Simulation summary

interstitial N at the coincidence interface of Si-terminated NiSi2(111) with N-terminated TiN(111), areal solute density 1/0.88 nm⁻², commensurate 7:12 surface cells, θ = 10.9°, ε(TiN) = -2.8%, -2.8% | r2SCAN meta-GGA (remark: not checked against measurements; an idealized interface, with no sites tried inside the TiN; the fracture surfaces are metastable; the conductor would break within itself first) | free-surface segregation energy from an interstitial site in bulk NiSi2 (negative if bound), solute on the TiN fracture surface: -1.16 eV